First-principles data

NbB2 (P6/mmm), W migration by the interstitial mechanism
functional: RPBE on r²SCAN geometries
remark: not checked against measurements
relative energy of the true interstitial configuration, referenced to the most stable configuration with the atom on a host site: 1.13 eV

Ta5N6 (P63/mcm), Zr migration by the interstitial mechanism
functional: RPBE on r²SCAN geometries
remark: not checked against measurements
relative energy of the true interstitial configuration, referenced to the most stable configuration with the atom on a host site: 0.10 eV